Calculated properties

With r2SCAN, we obtain for Sr2Sc2Bi2S (space group I4/mmm) a DOS within ~0.2 eV of E_F of 1.085 states/eV per atom.

Calculations on LaO2 (space group P-1) with vdW-DF2 yield a DOS within ~0.2 eV of E_F of 0.727 states/eV per atom.

With r2SCAN, we obtain for a (10-10)-oriented GaIr3Hf3Ge2 surface (space group P-62m) (5.6 Å film) a DOS within ~0.2 eV of E_F of 0.638 states/eV per atom.

With rVV10, we obtain for a two-dimensional crystal of V2S (space group P4/nmm) (1 layer) a DOS within ~0.2 eV of E_F of 0.851 states/eV per atom.

Calculations on the (100) surface of Ti2PtNi2 (space group P4/mbm) (13.4 Å film) with HISS yield a DOS within ~0.2 eV of E_F of 0.361 states/eV per atom.

Calculations on the (100) surface of LaHf2Ir2 (space group I4/mmm) (6.7 Å film) with HSE06 yield a DOS within ~0.2 eV of E_F of 0.627 states/eV per atom.

Calculations on CoCuLuP2 (space group I-4m2) with r2SCAN yield a DOS within ~0.2 eV of E_F of 0.291 states/eV per atom.

With r2SCAN, we obtain for Sc5Ru4Pt (space group P4/mmm) a DOS within ~0.2 eV of E_F of 0.550 states/eV per atom.

With PBEsol, we obtain for ZrHf4C2N3 (space group C2/m) a DOS within ~0.2 eV of E_F of 0.233 states/eV per atom, a Hill shear modulus of 190.5 GPa, a polycrystalline Young's modulus (Hill) of 461.1 GPa, a polycrystalline Poisson's ratio ν (Hill average) of 0.210, a polycrystalline longitudinal sound velocity of 6.521 km/s and a polycrystalline shear wave velocity of 3.950 km/s.

With HSE06, we obtain for a (110)-oriented film of Cu4NiPd (about 9 Å thick, with Zn for the outermost Cu) (remark: doubtful) a DOS within ~0.2 eV of E_F of 0.216 states/eV per atom.

Calculations on a (11-20)-oriented Cu3Ni2Pt surface (space group P3m1) (3.9 Å film) with PBEsol yield a DOS within ~0.2 eV of E_F of 1.169 states/eV per atom, an electron spin polarization in an energy window around E_F of -53.48 % and a maximum site-projected spin moment of 0.776 μB.

With PBEsol, we obtain for AgPdSrAs2 (space group P4/nmm) a DOS within ~0.2 eV of E_F of 0.269 states/eV per atom, a Hill shear modulus of 29.86 GPa, a polycrystalline Young's modulus (Hill) of 80.36 GPa, a c11 of 121.0 GPa, a c12 of 63.25 GPa and a c13 of 71.46 GPa.

Calculations on a (010)-oriented CoNbAs surface (space group Pnma) (3.7 Å film) with vdW-DF2 yield a DOS within ~0.2 eV of E_F of 0.652 states/eV per atom.

Calculations on the (110) surface of AuAgCuIn3 (space group C2/m) (4.7 Å film) with HSE06 (remark: doubtful) yield a DOS within ~0.2 eV of E_F of 0.351 states/eV per atom.

Calculations on AlBa2 (space group P-62m) with r2SCAN yield a DOS within ~0.2 eV of E_F of 1.198 states/eV per atom.

Calculations on the (10-10) surface of Ta2RuAl3 (space group P63/mmc) (4.4 Å film) with r2SCAN yield a DOS within ~0.2 eV of E_F of 0.555 states/eV per atom.

With optB88-vdW, we obtain for a (110)-oriented VNb3 surface (space group Fm-3m) (4.5 Å film) a DOS within ~0.2 eV of E_F of 1.502 states/eV per atom.

Calculations on CaCoSi (space group P4/nmm) with PBEsol yield a DOS within ~0.2 eV of E_F of 0.613 states/eV per atom.

Calculations on the (11-20) surface of Sc2AuGa3 (space group P3m1) (6.5 Å film) with r2SCAN yield a DOS within ~0.2 eV of E_F of 0.722 states/eV per atom.

With mTASK, we obtain for a (001)-oriented Ga2PtLa surface (space group Cmcm) (8.6 Å film) a DOS within ~0.2 eV of E_F of 0.734 states/eV per atom.

Calculations on the (001) surface of Pt2Ni (space group I41/amd) (22.8 Å film) with r2SCAN+rVV10 yield a DOS within ~0.2 eV of E_F of 1.111 states/eV per atom, an electron spin polarization in an energy window around E_F of -55.55 % and a maximum site-projected spin moment of 1.045 μB.

Calculations on the (100) surface of BaAg2BiAs (space group P4/nmm) (9.4 Å film) with PBEsol yield a DOS within ~0.2 eV of E_F of 0.394 states/eV per atom.

Calculations on a (010)-oriented Mn6V5Ge surface (space group Cmmm) (6.0 Å film) with r2SCAN+rVV10 (remark: doubtful) yield a DOS within ~0.2 eV of E_F of 0.765 states/eV per atom, an electron spin polarization in an energy window around E_F of -27.26 % and a maximum site-projected spin moment of 3.520 μB.

Calculations on Mn4MoV5 (space group P4/mmm) with PBEsol yield a DOS within ~0.2 eV of E_F of 0.604 states/eV per atom, a Hill shear modulus of 98.27 GPa, a polycrystalline Young's modulus (Hill) of 261.6 GPa, a c11 of 468.3 GPa, a c12 of 154.0 GPa and a c13 of 152.4 GPa.

With HISS, we obtain for Mn2ZnC (space group R-3m) a DOS within ~0.2 eV of E_F of 0.258 states/eV per atom, an electron spin polarization in an energy window around E_F of -6.94 % and a maximum site-projected spin moment of 3.000 μB.

Calculations on a (101)-oriented ordered Ta0.8Nb0.2Mo surface (space group P4/mmm) (9.4 Å film) with r2SCAN yield a DOS within ~0.2 eV of E_F of 0.823 states/eV per atom.

With PBEsol, we obtain for a sheet of CoPtSe4 (space group P2/m) (1 layer) a DOS within ~0.2 eV of E_F of 0.816 states/eV per atom.

With r2SCAN, we obtain for Cr2GaC (space group R-3m) a DOS within ~0.2 eV of E_F of 0.888 states/eV per atom, an avg. Fermi velocity v_F of 1.733 10⁵ m/s, an electron spin polarization in an energy window around E_F of 57.32 % and a maximum site-projected spin moment of 1.918 μB.

With PBEsol, we obtain for the (111) surface of RuIr3 (space group Pm-3m) (8.8 Å film) (remark: doubtful) a DOS within ~0.2 eV of E_F of 1.090 states/eV per atom.

Calculations on a (11-20)-oriented AgTi3Te6 surface (space group R-3) (6.6 Å film) with r2SCAN yield a DOS within ~0.2 eV of E_F of 0.813 states/eV per atom.

Calculations on a (100) film of Ir3Co (about 8 Å thick, with Ni for the outermost Co) with PBEsol (remark: doubtful) yield a DOS within ~0.2 eV of E_F of 1.494 states/eV per atom.

Calculations on a (100)-oriented CoLaSr surface (space group Cmcm) (5.9 Å film) with HSE06 (remark: doubtful: a label or description may not fit the structure that was computed) yield a DOS within ~0.2 eV of E_F of 0.630 states/eV per atom, an electron spin polarization in an energy window around E_F of 2.41 % and a maximum site-projected spin moment of 1.758 μB.